Crystal; Space group; Functional; Result
Pb2FeIrO8; Cmmm; r2SCAN; N(E_F) 0.061 per eV per atom
Ba2ZnB6O12; P-1; r2SCAN; "dE_g/dP 81.6 meV/GPa; computed volume deformation potential of the band gap a_V -2.65 eV; computed rate of change of the minimum vertical gap with the natural logarithm of volume -2.97 eV; B 32.5 GPa"
Zr2VCo2; Immm; r2SCAN; "number of 4d electrons per zirconium atom in filled states 3.1; mean energy of the filled zirconium 4d states measured from the Fermi level -2.07 eV; number of 3d electrons per vanadium atom in filled states 4.0; mean energy of the filled vanadium 3d states measured from the Fermi level -1.98 eV; number of 3d electrons per cobalt atom in filled states 7.9; mean energy of the filled cobalt 3d states measured from the Fermi level -2.24 eV"
C18H18O2; P-1; r2SCAN+rVV10; electron effective mass m* 6.40 m_e
C3H16As2N2O8; C2/c; r2SCAN+rVV10; "number of 2p electrons per carbon atom in filled states 3.0; occupied C 2p band center relative to the valence band maximum -4.01 eV; number of 1s electrons per hydrogen atom in filled states 0.5; occupied H 1s band center relative to the valence band maximum -5.33 eV; number of 4s electrons per arsenic atom in filled states 0.6; occupied As 4s band center relative to the valence band maximum -8.41 eV"
Li4SnS4; Pnma; r2SCAN; "dE_g/dP 0.9 meV/GPa; computed volume deformation potential of the band gap a_V -0.03 eV; computed rate of change of the minimum vertical gap with the natural logarithm of volume -0.03 eV; B 33.3 GPa"
CaLaAuSi3; Fmmm; r2SCAN; N(E_F) including spin-orbit coupling 0.44 per eV per atom
Li3PaZr2Se6; C2/m; r2SCAN; "Pa-6d N(E_F) per eV per Pa atom 0.25; Pa-5f N(E_F) per eV per Pa atom 0.90; Zr-4d N(E_F) per eV per Zr atom 0.60; Se-4p N(E_F) per eV per Se atom 0.041"